Simulation summary

When CuAuClI (Pmm2) is calculated with PBE+D3 (remark: doubtful: it includes the strain energy of another functional's geometry), the ΔHf is -0.09 eV per atom. When NbRu (P4/mmm) (at 12 GPa) is calculated with DFT-PBE, the lowest zone-center optical phonon frequency (negative if imaginary) is 153.6 cm-1. When a two-dimensional (2D) nanosheet of GeSb2Se2Te2 is calculated with DFT-r2SCAN (remark: doubtful), the ionisation energy is 4.53 eV. We ran DFT-PBEsol on orthorhombic CoZnSiO4 (Imma) (+2% isotropic strain within the (100) plane) and found that its unit cell dimension a is 5.542 angstrom, its cell length b is 5.875 angstrom, its lattice parameter c is 8.583 angstrom, its density ρ is 5.144 g/cc, its avg. NN distance rNN is 1.863 angstrom and its minimum first-shell distance around Co is 1.942 angstrom. We ran MS2 on hexagonal RhAl (P6_3/mmc) (remark: doubtful) and found that its ⟨vF⟩ is 4.777 10⁵ m/s. We ran PET-OMat-S (machine-learned potential) on monoclinic W2MoSi6 (C2/m) (remark: without LO-TO splitting) and found that its highest Γ-point phonon frequency is 431 cm-1. When Ga4PAsSb2 (P3m1) (on the lattice of In4PAsSb2) is calculated with PET-MAD-S 1.6 (machine-learned potential), the bulk modulus B is 23 GPa. When tetragonal Nb2WMo2 (I4/mmm) (-4.5% uniaxial strain parallel to [100]) is calculated with LAK, the DOS within ~0.2 eV of EF is 0.522 states/eV per atom. We ran DFT-r2SCAN on NaCl-type SnAs and found that its atomic volume is 23.8 Å³ per atom. We ran DFT-PBEsol on monoclinic HfGe2Si3N8 (C2) (-2% isotropic strain within the (001) plane) and found that its energy difference ΔE with respect to the unstrained lattice is 11.01 meV per atom and its mean biaxial stress (tension positive) is -8.225 GPa. We ran DFT-PBEsol on Co2Si (P63/mmc) (at 4 GPa) and found that its DOS within ~0.2 eV of EF is 0.864 states/eV per atom. We ran DFT-PBEsol on orthorhombic Sr2SnS4 (Ama2) (+1.2% isotropic strain within the (010) plane) and found that its distance from S to its farthest first-shell neighbor is 2.431 angstrom and its out-of-plane strain normal to (010) is -0.955 %. We ran MACE-MPA-0+D3(BJ) (machine-learned potential) on rhombohedral ScAlO3 (R3c) (uniaxial [1-100] strain of +2%, laterally clamped) and found that its energy difference ΔE with respect to the unstrained lattice is 4.400 meV per atom and its uniaxial tensile stress (negative in compression) is 7.168 GPa. We ran DFT-PBEsol on tetragonal CoNiAl2 (P4/mmm) (-3.6% isotropic strain within the (110) plane) and found that its DOS within ~0.2 eV of EF is 0.498 states/eV per atom, its ⟨vF⟩ is 4.666 10⁵ m/s, its highest spin magnetic moment among all atomic sites is 0.000 μB, its energy difference ΔE with respect to the unstrained lattice is 9.232 meV per atom and its mean biaxial stress (tension positive) is -3.648 GPa. When hexagonal Lu2CoIn3 (P6_3/mmc) (ferromagnetic configuration) is calculated with DFT-PBEsol, the net magnetization is 0.02 μB/atom. We ran DFT-r2SCAN on monoclinic Ga2AlSb3 (C2/m) and found that its minimum first-shell distance around Sb is 2.850 angstrom and its distance from Sb to its farthest first-shell neighbor is 3.225 angstrom.